LaNbPO in P4/nmm, #129 by r2SCAN meta-GGA => La–O nearest-neighbor distance 2.37 angstrom, Nb–P nearest-neighbor distance 2.57 angstrom
K2AsP2 in Fmmm, #69 by r2SCAN+rVV10 => closest P–P contact distance 2.15 angstrom, As–P nearest-neighbor distance 2.28 angstrom, K–P nearest-neighbor distance 3.38 angstrom
Ti2FeCo3 in R-3m, #166 by r2SCAN meta-GGA => Fe–Co nearest-neighbor distance 2.37 angstrom, Ti–Co nearest-neighbor distance 2.77 angstrom
Cu2ZrTe2S in C2/m, #12 by r2SCAN meta-GGA => Cu–S nearest-neighbor distance 2.31 angstrom, Zr–S nearest-neighbor distance 2.53 angstrom, Cu–Te nearest-neighbor distance 2.57 angstrom
CaTi2S4 in C2/m by r2SCAN meta-GGA => Ti–S nearest-neighbor distance 2.44 angstrom, Ca–S nearest-neighbor distance 2.79 angstrom
C14H10CuN2O11Sr in P-1, #2 by r2SCAN+rVV10 => O–H nearest-neighbor distance 0.97 angstrom, C–H nearest-neighbor distance 1.08 angstrom, C–O nearest-neighbor distance 1.23 angstrom, C–N nearest-neighbor distance 1.33 angstrom, closest C–C contact distance 1.38 angstrom, Cu–N nearest-neighbor distance 1.89 angstrom
Ag3BiSe3 in R3c, #161 by r2SCAN+rVV10 => Ag–Se nearest-neighbor distance 2.58 angstrom, Bi–Se nearest-neighbor distance 2.74 angstrom
CaNp(PO4)2 in C2 by r2SCAN meta-GGA => P–O nearest-neighbor distance 1.50 angstrom, Np–O nearest-neighbor distance 2.30 angstrom, Ca–O nearest-neighbor distance 2.40 angstrom
ZrIrPdGa in I-4m2, #119 by r2SCAN meta-GGA => Ir–Ga nearest-neighbor distance 2.79 angstrom, Zr–Ir nearest-neighbor distance 2.79 angstrom, Zr–Pd nearest-neighbor distance 2.79 angstrom
NbMnP in P2_1/m, #11 by r2SCAN meta-GGA => Mn–P nearest-neighbor distance 2.32 angstrom, Nb–P nearest-neighbor distance 2.57 angstrom
LaCdSbO in P4/nmm by r2SCAN meta-GGA => La–O nearest-neighbor distance 2.44 angstrom, Cd–Sb nearest-neighbor distance 2.91 angstrom
LiPb2SbS4 in Imma, #74 by r2SCAN meta-GGA => Li–S nearest-neighbor distance 2.70 angstrom, Sb–S nearest-neighbor distance 2.74 angstrom, Pb–S nearest-neighbor distance 2.93 angstrom
Tl3In2I5 in C2/m, #12 by r2SCAN+rVV10 => In–I nearest-neighbor distance 3.44 angstrom, Tl–I nearest-neighbor distance 3.47 angstrom
ReF5 in C2/c, #15 by r2SCAN+rVV10 => Re–F nearest-neighbor distance 1.85 angstrom
TlMnCrCl6 in P312, #149 by r2SCAN+U+rVV10 => Cr–Cl nearest-neighbor distance 2.36 angstrom, Mn–Cl nearest-neighbor distance 2.53 angstrom, Tl–Cl nearest-neighbor distance 3.14 angstrom
Ru2PdPt9 in P4/mmm, #123 by r2SCAN meta-GGA => Ru–Pt nearest-neighbor distance 2.73 angstrom, closest Pt–Pt contact distance 2.76 angstrom, Pd–Pt nearest-neighbor distance 2.77 angstrom
RhPt2Al3 in P4/mmm, #123 by r2SCAN meta-GGA => Rh–Al nearest-neighbor distance 2.58 angstrom, Pt–Al nearest-neighbor distance 2.66 angstrom
La10Sn4O3 in I4/mmm, #139 by r2SCAN meta-GGA => La–O nearest-neighbor distance 2.50 angstrom, La–Sn nearest-neighbor distance 3.30 angstrom
Tl3AsSe4 in Pnma by r2SCAN+rVV10 => As–Se nearest-neighbor distance 2.33 angstrom, Tl–Se nearest-neighbor distance 3.14 angstrom
RbPmF4 in Pnma, #62 by r2SCAN meta-GGA => Pm–F nearest-neighbor distance 2.28 angstrom, Rb–F nearest-neighbor distance 2.71 angstrom
TlInUCl6 in P-31c, #163 by r2SCAN+U => U–Cl nearest-neighbor distance 2.64 angstrom, In–Cl nearest-neighbor distance 3.17 angstrom, Tl–Cl nearest-neighbor distance 3.24 angstrom
Fe3Si in Pm-3m by r2SCAN meta-GGA => closest Fe–Fe contact distance 2.54 angstrom, Fe–Si nearest-neighbor distance 2.54 angstrom
C2H5AgN2O5 in P2_1, #4 by r2SCAN+rVV10 => N–H nearest-neighbor distance 1.03 angstrom, C–H nearest-neighbor distance 1.09 angstrom, C–O nearest-neighbor distance 1.25 angstrom, O–N nearest-neighbor distance 1.25 angstrom, Ag–O nearest-neighbor distance 2.23 angstrom
Y2RuPt3Ga4 in P-4m2, #115 by r2SCAN meta-GGA => Pt–Ga nearest-neighbor distance 2.44 angstrom, Ru–Ga nearest-neighbor distance 2.48 angstrom, Y–Ru nearest-neighbor distance 3.20 angstrom
La2InTe in Cmcm, #63 by r2SCAN+rVV10 => closest In–In contact distance 3.02 angstrom, La–Te nearest-neighbor distance 3.19 angstrom
BaCu6Te6S in P2, #3 by r2SCAN meta-GGA => Cu–S nearest-neighbor distance 2.26 angstrom, Cu–Te nearest-neighbor distance 2.57 angstrom, Ba–Cu nearest-neighbor distance 3.66 angstrom
Sc2ZnIn in P4/mmm by r2SCAN meta-GGA => Sc–Zn nearest-neighbor distance 2.89 angstrom, Sc–In nearest-neighbor distance 3.07 angstrom
C17H20O2 in P-1 by r2SCAN+rVV10 => C–H nearest-neighbor distance 1.08 angstrom, C–O nearest-neighbor distance 1.21 angstrom, closest C–C contact distance 1.36 angstrom
alpha-CuMoO4 by r2SCAN meta-GGA => Mo–O nearest-neighbor distance 1.71 angstrom, Cu–O nearest-neighbor distance 1.90 angstrom
NaAg(CO3)2 in R-3, #148 by r2SCAN meta-GGA => C–O nearest-neighbor distance 1.28 angstrom, Ag–O nearest-neighbor distance 2.20 angstrom, Na–O nearest-neighbor distance 2.35 angstrom
Y4MgRu2Ag in R-3m, #166 by r2SCAN meta-GGA => Y–Ag nearest-neighbor distance 3.01 angstrom, Y–Ru nearest-neighbor distance 3.02 angstrom, Y–Mg nearest-neighbor distance 3.07 angstrom
phosphammite ((NH4)2HPO4) by r2SCAN+rVV10 => H–O nearest-neighbor distance 1.01 angstrom, N–H nearest-neighbor distance 1.03 angstrom, P–O nearest-neighbor distance 1.53 angstrom